Computed values

SeO2 (selenium dioxide) (P41212)
functional: DFT-r2SCAN
theoretical density: 4.18 g/cm3
observed: SeO2 (downeyite, P42/mbc): density = 4.161 g/cm³ (X-ray)

SnMo6S8 (R-3)
functional: DFT-r2SCAN
theoretical density: 5.57 g/cm3

Ba2Pd4Bi3As (P-4m2)
functional: r²SCAN+rVV10
theoretical density: 9.37 g/cm3

YbPtAs (P63/mmc)
functional: DFT-r2SCAN
theoretical density: 12 g/cm3

UPt2 (Cmcm)
functional: DFT-r2SCAN
theoretical density: 17.7 g/cm3

Pd4Zn3 (R-3)
functional: DFT-r2SCAN
remark: elastically unstable
theoretical density: 10.5 g/cm3

Ca2YTaO6 (I4/m)
functional: DFT-r2SCAN
theoretical density: 5.53 g/cm3

Ag(AsF6)F (Pnma)
functional: DFT-r2SCAN
theoretical density: 3.98 g/cm3

La5In4Sn (P4/mmm)
functional: DFT-r2SCAN
remark: elastically unstable
theoretical density: 6.82 g/cm3

Ba3SrTa2O9 (P63/mmc)
functional: DFT-r2SCAN
theoretical density: 6.70 g/cm3

Ce2Ti2SiO9 (C2/m)
functional: r²SCAN+U
theoretical density: 5.28 g/cm3

Ca8Cu2In (C2/m)
functional: DFT-r2SCAN
remark: elastically unstable
theoretical density: 2.66 g/cm3

Au2Sn2Sb (Cc)
functional: r²SCAN+rVV10
theoretical density: 10.1 g/cm3

Sr2Pd3AgBi4 (P-4m2)
functional: r²SCAN+rVV10
theoretical density: 9.30 g/cm3

BaFeAsO (P4/nmm)
functional: DFT-r2SCAN
theoretical density: 5.23 g/cm3

LaTi2O5 (Pmmn)
functional: r²SCAN+U
theoretical density: 4.84 g/cm3

LaAuGa3 (I-4m2)
functional: DFT-r2SCAN
theoretical density: 8.92 g/cm3

Fe3PtO (Pm-3m)
functional: DFT-r2SCAN
remark: elastically unstable
theoretical density: 10.3 g/cm3

Nb6AlSb (Pm-3)
functional: DFT-r2SCAN
theoretical density: 8.16 g/cm3

Ca4NiZn (C2/c)
functional: DFT-r2SCAN
theoretical density: 2.69 g/cm3

La2Cu3Zn4Ga (P-4m2)
functional: DFT-r2SCAN
theoretical density: 7.17 g/cm3

Ag2VF8 (C2/m)
functional: r²SCAN+rVV10
theoretical density: 4.77 g/cm3

TiRhCuSn (F-43m)
functional: DFT-r2SCAN
remark: elastically unstable
theoretical density: 9.01 g/cm3

K5Pa3Se8 (R-3m)
functional: r²SCAN+rVV10
theoretical density: 5.15 g/cm3

Y4C5 (Pbam)
functional: DFT-r2SCAN
theoretical density: 4.77 g/cm3

YMg2Zn2 (I4/mmm)
functional: DFT-r2SCAN
remark: elastically unstable
theoretical density: 4.26 g/cm3

KTl2MoF6 (Fm-3m)
functional: r²SCAN+U
theoretical density: 5.88 g/cm3
observed: density = 6 g/cm³ (elpasolite, powder)

C10H8Cl2O3 (Cc)
functional: r²SCAN+rVV10
theoretical density: 1.69 g/cm3

CaBi5 (Cmmm)
functional: r²SCAN+rVV10
theoretical density: 9.74 g/cm3

V2NiAl (P4/mmm)
functional: DFT-r2SCAN
remark: elastically unstable
theoretical density: 6.03 g/cm3

C5H9Br4FeN2 (P21)
functional: r²SCAN+rVV10
theoretical density: 2.58 g/cm3

Cs2CeAsS3Cl2 (Pnma)
functional: r²SCAN+rVV10
theoretical density: 3.96 g/cm3